DFT results

bare (110) face of tungsten, reaction Mo(CO)6 → Mo(CO)5* + CO* at a full inhibitor layer of butylamine (bound by BuNH2 → C4H10N* + ½ H2; 6.1 per nm²), less one molecule per cell,, in-plane cell area 1.48 nm², pressure of the gas 10 Pa
functional: transition-state theory on optB88-vdW//r2SCAN+rVV10
remark: not checked against measurements; from a constrained structure, not a true saddle; the inhibitors move aside, over an unknown barrier; the top may be a constrained point on the way into the layer; with estimated vibrations
log10 of the net rate per site in s⁻¹ at 150 °C, ignoring competing reactions: -32.9
log10 of the net rate per site in s⁻¹ at 250 °C, ignoring competing reactions: -27.0
log10 of the net rate per site in s⁻¹ at 350 °C, ignoring competing reactions: -23.0

otherwise H-saturated Si(110) surface, band of the bend of SiH bonded to three Si (mixed with the twist of SiH2 bonded to C and Si; 5 modes per cell) at the reacting site before the step SiH2CH3* → SiH* + CH4(g) (at two bonded surface atoms (Si-SiH2CH3 and Si-H)), 1.3 nm² supercell
functional: rev-vdW-DF2
harmonic band position averaged over modes with intensities as weights: 605 1/cm

am-InGaZnO4, O atom (bonded to 1 In, 1 Ga and 1 Zn; 2.75 Å from the defect) at an O vacancy holding one H (charge -1; as H on metal; the missing O was bonded to 2 Ga and 1 Zn; nearest metals Zn at 1.6 Å, Ga at 1.8 Å, Ga at 1.9 Å, Zn at 3.2 Å and In at 3.3 Å)
functional: LAK on r2SCAN geometries
remark: such values missed their lab check; a learned potential made the glass; it may ionize in a larger cell; metals trap two of the electrons, and in HSE06 such forms are almost never as stable as charge +1
¹⁷O quadrupolar coupling constant C_Q: 4.29 MHz

gas-phase formation of MoO2(CH3)Cl and Al(CH3)2Cl from MoO2Cl2 and Al(CH3)3 via ligand exchange
functional: ωB97X-D3(BJ)
Mo-C distance (new bond, first product): 2.09 Å
first-product Mayer bond order for the newly created Mo–C bond: 1.06
Hirshfeld partial charge on the Mo atom of the first product: 0.89 e
newly formed Al–Cl bond distance in product 2: 2.11 Å
MBO(Al–Cl) for the new bond in the second product: 1.14
Hirshfeld partial charge q(Al) in the second product: 0.58 e

bare Cu(111) versus amorphous SiO2 with 4.1 OH per nm², initial uptake of MoCl5 after the inhibitor (dimethylamino)trimethylsilane (100 Pa; a layer with a one-molecule gap in each cell wherever it stays), precursor at 10 Pa
functional: transition-state theory on r2SCAN+rVV10 (no better than guessing on published processes)
remark: this method missed its lab check on sticking probabilities; first steps on ideal surfaces, not a film's selectivity; one patch of a glass that a learned potential made; the slab has a lower form; this approach missed its lab check on selectivity
log10 of the Cu(111)/SiO2 uptake rate ratio at 250 °C: 6.2

Ga-substituted wurtzite Al0.67Sc0.33N (16.7% cation-site substitution), (0001)-oriented film at 0% biaxial strain, single Al24Sc16Ga8N48 special quasirandom structure
functional: DFT (LDA)
remark: the same calculation in r2SCAN+rVV10 missed its lab check
k_t^2: 21.7 %

bare (0001) face of ruthenium, reaction Hf(OtBu)4 → Hf(OtBu)3* + OtBu* (Hf(OtBu)4 = tetrakis(tert-butoxo)hafnium) at a full inhibitor layer of trimethoxy(propyl)silane (bound by Si(nPr)(OMe)3 → SiC6H15O3* + ½ H2; 1.9 per nm²), less one molecule per cell,, 1.57 nm² surface unit cell
functional: r2SCAN+rVV10
remark: not checked against measurements
apparent activation energy relative to the separated reactants: 0.75 eV
E_TS − E_IS, with the adsorbed state as initial state (IS): 2.01 eV
change in transition-state energy on inhibition, inhibited minus uninhibited, most favourable site on each surface: 3.19 eV
ΔE, separated reactants → adsorbed products: -0.29 eV

TiN(001)/m-HfO2(010)/TiN(001) (+3.7 O/nm²), O atom (bonded to 1 Mg at 1.96 Å and 2 Hf at 1.96 to 2.06 Å; bonded to the added Mg; 4.2 Å into the monoclinic HfO2(010) from the electrode's outer plane) at Mg on Hf's site (3.2 Å into the monoclinic HfO2(010) from the electrode's outer plane) in a stack
functional: LAK ΔSCF on r2SCAN geometries
remark: atoms' shifts narrowly missed their lab check; one small model of the interface
E_B(O 1s, with defect) − E_B(O 1s, same atom without defect): -0.48 eV

bulk Mo [Im-3m], etch reaction Mo(s) + CO(g) → Mo(CO)(g)
functional: RPBE//r2SCAN+rVV10
remark: only r2SCAN+rVV10 has a lab check's verdict
energy of the overall reaction per atom removed: 4.75 eV

aqueous [VOF(H2O)4]⁺, distorted octahedral, doublet
functional: ωB97M-V/SMD//B3LYP-D4 with no outer waters
intrinsic atomic orbital (IAO) charge of the V atom: 1.47 e
net charge on the F ligand from IAO population analysis: -0.62 e
mean IAO partial charge on the H₂O ligands: 0.17 e
partial charge of the oxo oxygen in the intrinsic atomic orbital basis: -0.52 e
IAO partial charge of the most positively charged hydrogen atom: 0.448 e
spin population at the V center: 1.11

GeSe2 in non-crystalline form, reaction Se-Se + HF → Se-F + H-Se of one molecule with one Se-Se bond, at one 2.36 Å bond picked as typical, with the attacked Se bonded to 1 Se and 1 Ge, and the leaving Se to 1 Ge and 1 Se at an angle of 98° to the bond, in the product
functional: r2SCAN+rVV10
remark: a learned potential made the glass; the attacked bond doesn't fully break
Bader effective charge of the Se being attacked: 0.17 e
QTAIM charge of the leaving Se atom: -0.11 e
q_Bader(F of the molecule): -0.69 e
transferred-H Bader charge: 0.00 e

suspended 6-cation-layer-thick TiO2 membrane cut parallel to the (001) plane of anatase (I41/amd), 2×2 cell, with 3 × (O replaced by 2 F) on each face per 57 Å² cell
functional: r2SCAN+rVV10
remark: not checked against measurements; the k-mesh can miss a band edge
EA (bulk band edge, mean of both faces): 6.43 eV